First-principles data

formula & space group & case & method & remark & energy relative to the I-4 order [meV/atom] \\
\hline
AgCuIn$_{2}$Se$_{4}$ & Fmm2, #42 & - & DFT (r2SCAN) & doubtful: it includes the strain energy of another functional's geometry & 1.460 \\
InBiGaAlSb$_{4}$ & Aem2, #39 & - & r2SCAN+rVV10 & doubtful: it includes the strain energy of another functional's geometry & -0.556 \\
ordered ZnS$_{0.25}$Se$_{0.5}$Te$_{0.25}$ & Ama2, #40 & - & DFT (PBEsol) & doubtful: it includes the strain energy of another functional's geometry & 3.793 \\
HgIn$_{2}$Te$_{4}$ & Aem2, #39 & - & PET-OMat-S (machine-learned potential) & - & 8.539 \\
CdIn$_{2}$S$_{4}$ & Fmm2, #42 & - & DFT (r2SCAN) & - & 3.235 \\
Ag$_{2}$PbGeS$_{4}$ & Fmm2, #42 & - & PET-MAD-S 1.6 (machine-learned potential) & - & -46.04 \\
LiMnPO4 & P-42c & - & r2SCAN0 & doubtful: it includes the strain energy of another functional's geometry & 6.039 \\
CaPbHfTiO$_{6}$ & P$\bar{4}$2$_{1}$m, #113 & - & revPBE & doubtful: it includes the strain energy of another functional's geometry & 1.616 \\
ordered Sn$_{0.25}$Ge$_{0.625}$Si$_{0.125}$ & Aem2, #39 & - & DFT-LDA & - & 6.784 \\
ZnGa$_{2}$S$_{4}$ & Ama2, #40 & - & DFT (PBE) & - & 17.59 \\
MgGePb$_{2}$N$_{4}$ & Ama2, #40 & - & DFT-LDA & doubtful: it includes the strain energy of another functional's geometry & 24.36 \\
Ag$_{2}$ZnSiSe$_{4}$ & C2, #5 & C2 ordering & r2SCAN+D3(BJ) & doubtful: it includes the strain energy of another functional's geometry & 96.92 \\
CdZnSn2Sb4 & Aem2 & - & DFT-LDA & doubtful: it includes the strain energy of another functional's geometry & 17.87 \\
ordered In$_{0.25}$Ga$_{0.25}$Al$_{0.5}$N & Ama2, #40 & - & DFT (PBE) & - & 3.330 \\
ordered CuIn$_{0.5}$Ga$_{0.5}$Se$_{2}$ & Fmm2, #42 & - & MACE-MPA-0 (machine-learned potential) & - & 0.735 \\
CdSc2S4 & P1 & - & DFT-LDA & - & 10.95 \\